DFT results

compound & case & method & remark & average Br–Hf ICOHP of added Br bonded to 1 Hf [eV] & average covalent bond order ICOBI between Br and Hf for newly added Br bonded to 1 Hf \\
\hline
initially clean m-HfO₂(001) with 8.5 HBr/nm² adsorbed (rearranged structure) & 1.05 nm² surface cell & r²SCAN+rVV10 & a rebuilt layer, which a real surface needn't reach; from a provisional projection & -4.27 & 0.82 \\